We ran HSE06 hybrid DFT on interstitial O near the interface of amorphous HfO2 on amorphous SiO2 (6.0 Å into the amorphous HfO2 from interface 1, bonded to 2 O at charge +2, bonded to 3 Hf at charge -2) (remark: one site in one model; a metastable level; includes a wider rearrangement of the stack; the defect moves or rebonds away from this site; not converged with the cell's size; its depth differs with its charge; this method missed its lab check; includes rebonding) and found that its vertical level above valence band of amorphous HfO2 (charge -1 to -2) is 2.85 eV, its relaxation energy after the vertical transition (charge -1 to -2) is 1.66 eV, its vertical level above valence band of amorphous HfO2 (charge -2 to -1) is 0.06 eV, its relaxation energy after the vertical transition (charge -2 to -1) is 1.12 eV and its mass-weighted displacement ΔQ between the charge states (-1/-2) is 5.9 amu^½ Å.